Computed values

Calculations on rearranged OH-terminated amorphous InGaZnO4 with 1.7 OH/nm² replaced by Cl (in-plane supercell area: 1.16 nm2) with r2SCAN+rVV10 (remark: one patch of a glass that a learned potential made) yield a q_In from Bader analysis before modification, averaged over surface In that will bond to 1 added Cl of 1.98 e, a post-modification mean Bader charge of surface In bound to 1 added Cl of 1.93 e, an average backbond length to O before the modification for surface In bound to 1 of the added Cl (intact backbonds only) of 2.209 Å and a ⟨d(In–O)⟩ of the intact back bonds after modification for surface In bonded to 1 of the added Cl atoms of 2.215 Å.